Simulation summary

With r²SCAN+rVV10, we obtain for LuIr4Au (F-43m) an electronic DOS in a window of about ±0.2 eV centered on the Fermi energy of 1.012 states/eV per atom.
With AM05, we obtain for AuAl (P2₁3) (in the PtAl lattice) an electronic DOS in a window of about ±0.2 eV centered on the Fermi energy of 0.177 states/eV per atom.
Calculations on ZrV2B2 (I4/mmm) with LDA (VWN) yield an electronic DOS in a window of about ±0.2 eV centered on the Fermi energy of 0.524 states/eV per atom.
Calculations on HfIrRhSn (I4̄m2) with vdW-DF-cx yield an electronic DOS in a window of about ±0.2 eV centered on the Fermi energy of 0.427 states/eV per atom and an average electron speed at the Fermi level of 2.479 10⁵ m/s.
Calculations on HfVSe₂Te₂ (P2/m) (in the HfZrSe₂Te₂ lattice) with rVV10 yield an electronic DOS in a window of about ±0.2 eV centered on the Fermi energy of 0.543 states/eV per atom, a spin polarization P close to the Fermi level of 67.37 % and a maximum atom-resolved spin moment of 1.507 μB.
Calculations on VRh (Cmmm) with r²SCAN+D3(BJ) yield an electronic DOS in a window of about ±0.2 eV centered on the Fermi energy of 0.575 states/eV per atom and an average electron speed at the Fermi level of 3.218 10⁵ m/s.
With WC, we obtain for Ti3MoC3N (Amm2) an electronic DOS in a window of about ±0.2 eV centered on the Fermi energy of 0.376 states/eV per atom.
Calculations on VPbO2 (R-3m) with HISS yield an electronic DOS in a window of about ±0.2 eV centered on the Fermi energy of 0.080 states/eV per atom, a spin polarization P close to the Fermi level of 3.15 % and a maximum atom-resolved spin moment of 1.714 μB.